With DFT-r2SCAN, we obtain for the (100) surface of Y2Pd (Fd-3m) a surface energy of 1.1 J/m2.

With DFT-r2SCAN, we obtain for the (110) surface of LuNi3B2 (#65) (spin polarization neglected) a surface energy of 2.2 J/m2.

Calculations on Mg9Zn2As4Te5 (I-4m2) with DFT-HSE06 yield a computed E_g of 1.5 eV.

Calculations on the (01-11) surface of Zr2ON2 (#164) with DFT-r2SCAN yield an ionization potential (IP) of 6.1 eV.

Calculations on the point defect H_i in InAl7Sb8 (#5) with r2SCAN+rVV10, against HSE06's band edges yield an energy separation between the deepest defect level and the nearest band edge of 0.50 eV, a donor level below the CBM of 1.20 eV, an acceptor level above the VBM of 0.50 eV and a formation energy of H_i⁺ at the VBM of 1.39 eV.

With HSE06, as a correction to r2SCAN+rVV10, we obtain for the (010) surface of BiMnO5 (#15) an ionization potential from the HSE06 hybrid functional of 7.49 eV and an EA (HSE06, most stable surface) of 6.04 eV.

Calculations on TlY2Sc6Se3S9 (#164) with DFT-r2SCAN yield a formation energy per atom of -2.0 eV per atom.

Calculations on Sr8Pd (#225) with DFT-PBEsol yield a mass per unit volume of 3.14 g/cc and an electronic density of states at the Fermi level N(E_F) of 0.93 per eV per atom.